| Formula | Symmetry | System | Method | Remark | Result |
|---|---|---|---|---|---|
| bare Pt(111) | - | surface Pt atom (bonded to 2 H and 9 Pt; 0.1 Å above the adsorbate-free surface's top heavy atom) beside the adsorbed product of the step H2 → H* + H* (H2 dissociates at a bond to H), coverage 0.94 per nm² | r2SCAN+rVV10 | the program warned about the relaxation's electronic state; the product may have lower forms | bond length Pt-H 1.86 Å; shortest bond length Pt-Pt 2.76 Å; longest bond length Pt-Pt 2.88 Å |
| initially bare m-HfO2(-111) after adsorption of 1.5 HBr/nm² | - | in-plane supercell area: 1.31 nm2 | r2SCAN+rVV10 | - | shift of the vacuum level from the unmodified surface (against the potential deep in the slab) 0.24 eV |
| 2H-MoTe2:Si (P63/mmc, [Si] = 5.4×10²⁰ cm⁻³, 2.08% of Te sites) | - | layered bulk, neutral dopants in a periodic supercell, undoped r2SCAN+rVV10 lattice parameters, without SOC | HSE06 on r2SCAN+rVV10 geometries | not checked against measurements | theoretical band gap of the undoped host 1.180 eV; theoretical change in the band gap on doping (between the host-like band edges) 0.024 eV; theoretical gap between the doped cell's filled and empty bands (at the sampled k-points) 1.194 eV |
| SiO2(101) (α-cristobalite, single SiOH: 4.9 nm⁻²) | - | O atom (in GeH3O3; bonded to O and Ge) of the adsorbed product of the step O-GeH3* + O3 → O-GeH2(OOOH)* (earlier: Ge2H6 binds at O-H and loses GeH3 as GeH4; GeH3 = germyl), adsorption density 0.61 nm⁻² | r2SCAN+rVV10 | the product may have lower forms | bond length O-O 1.45 Å; bond length O-Ge 1.80 Å; height above the adsorbate-free surface's top heavy atom 2.1 Å |
| In-Ga-Zn oxide (amorphous, 1:3:6 metal atomic ratio) | - | Ga atom (bonded to 4 O; 3.43 Å from the defect) at an O vacancy (charge 0; the missing O was bonded to 1 Ga and 3 Zn; nearest metals Zn at 1.5 Å, Ga at 2.2 Å, Zn at 2.4 Å, Zn at 2.6 Å and Ga at 3.1 Å) | HSE06 on r2SCAN geometries | such values missed their lab check; a learned potential made the glass; it may ionize in a larger cell | quadrupole coupling C_Q of ⁷¹Ga -14.6 MHz |
| zinc oxide | - | lithium–copper complex (Li_Zn–Cu_Zn), charge state 0, S = 1, approximately Cs symmetry | PBEsol on HSE06 geometries | - | net spin on all the Cu atoms 0.79 electrons; net spin on all the Li atoms 0.00 electrons; net spin on all the O atoms 1.06 electrons; net spin on all the Zn atoms 0.14 electrons |
| isolated Ag adatom on the clean p(2×2) buckled-dimer Si(100) surface | - | - | r2SCAN+rVV10 | this method missed its lab check on metal adatoms | adsorption energy from the free atom (negative if bound) -2.785 eV |
| germanium | - | substitutional rhodium impurity (Rh_Ge), ground-state structure at each charge state q | DD-r2SCAN | the spin is unsure | lowest principal value of the elastic dipole (positive if it expands the crystal) (charge -1, Fermi level at the valence band top) -8.1 eV; middle principal value of the elastic dipole (positive if it expands the crystal) (charge -1, Fermi level at the valence band top) -6.3 eV; highest principal value of the elastic dipole (positive if it expands the crystal) (charge -1, Fermi level at the valence band top) 8.5 eV |
| In-Ga-Zn oxide (amorphous, 4:1:1 metal atomic ratio) | - | O atom (neighbours In at 2.14 Å (which has 6 O), In at 2.18 Å (6 O), In at 2.24 Å (5 O), In at 2.40 Å (5 O)), quenched structure 7 without defects, reorganized into a lower-energy form, spectrum broadened by 1 eV, energy scale aligned using the measured ZnO peak | r2SCAN with a full core hole | such values missed their lab check; a learned potential made the glass | onset of the O K-edge absorption (where the cross-section reaches 0.25 Mb) 531.48 eV; centroid of the O K-edge absorption (over 528 to 548 eV) 537.97 eV; peak energy of the O K-edge absorption (1st of 3 peaks) 533.4 eV; peak energy of the O K-edge absorption (2nd of 3 peaks) 536.5 eV; peak energy of the O K-edge absorption (3rd of 3 peaks) 538.7 eV |
| reaction Hf(cyclo[CCHCHCHCH])Cl3* → HfCl3* + cyclo[CCHCHCHCH]* on Si-terminated HfSi(210) (axes b < c < a) | - | - | harmonic transition-state theory on RPBE//rev-vdW-DF2 | the saddle has no imaginary mode on a rigid slab | log10 of the backward rate constant in s⁻¹ (300 °C, per site at unit coverages) 7.2 |
| InAl3As4 | P-43m | Rh on Al's site, an ordered alloy, in the growth that favours it most, with chemical potentials relative to the elements of -1.3 eV for Rh and -1.03 eV for Al | r2SCAN with HSE06 band edges | not checked against measurements | formation energy with Fermi level at valence band top (charge +2) 1.91 eV; formation energy with Fermi level at valence band top (charge 0) 2.69 eV; formation energy with Fermi level at valence band top (charge -1) 3.90 eV; formation energy with Fermi level at valence band top (charge -2) 5.74 eV; formation energy with Fermi level at valence band top (charge -3) 8.37 eV; formation energy with Fermi level in mid gap 2.69 eV |
| reaction HBr* → Br* + H* on Al-terminated Al3Ti(110) precovered with 8.6 Br per nm² | - | periodic surface cell of 1.4 square nanometres | harmonic transition-state theory on optB88-vdW//rev-vdW-DF2 | the same calculation in rev-vdW-DF2 missed its lab check on clean surfaces' barriers; the layer has a lower arrangement that the search missed; the surface itself rearranges; counts from the reactant's rearranged layer; may include a further rebuilding of the surface | log10 of the reaction probability per collision from the gas (300 °C, if the layer doesn't block it) -9.2 |
| one H atom filling a single Al vacancy 4.2 Å beneath the Al/Ru-terminated (110) facet of RuAl | - | H at the vacancy edge, cost of creating the vacancy included | RPBE on rescaled rev-vdW-DF2 geometries | the same calculation in rev-vdW-DF2 missed its lab check on pure metals | substitution energy (H taken from gaseous ½ H2, Al returned to solid Al) 3.90 eV |
| the gas-phase protolysis NbF5 + CH3CH2OH → Nb(CH3CH2O)F4 + HF | - | - | CCSD(T)//ωB97X-D3(BJ) | the same calculation in ωB97M-V missed its lab check on activation energies; the saddle lies below the separated products; its basis overbinds saddles with such heavy atoms, so the barrier is probably too low | activation enthalpy at 298 K (from separated reactants, singlet path) -15.1 kJ/mol |
| an O vacancy in amorphous In-W oxide (In:W = 5:1) | - | Fermi level at the conduction band minimum, against ½O2 | HISS | a learned potential made the glass; not checked against measurements; single trapped electrons weren't searched, and may be lower in hybrids; at some sites another trap is over 1 eV lower | standard deviation over sites of the formation energy (charge 0) 0.82 eV |
| the reaction Cu(P(CH3)3)(acac)(g) + 2 [AlH(CH3)2]2(g) → CuAl(s) + Al(acac)(CH3)2(g) + 2 Al(CH3)3(g) + P(CH3)3(g) + 2 H2(g) | - | acac: acetylacetonate | ωB97M(2) with measured sublimation enthalpies and rev-vdW-DF2's formation energy of the solid | the same calculation in ωB97M-V missed its lab check | reaction enthalpy at 298 K -1.17 eV |